Simulation summary

Q: What does r2SCAN meta-GGA give for HgCdZn₂TeSe₃ (space group Pm)?
A: The atomic volume is 27.3 A^3/atom.